First-principles data

DFT-r2SCAN predicts that CaPdO$_3$ (C2/m) has an average of the 9 shortest interatomic distances from the Ca site of 2.626 angstrom.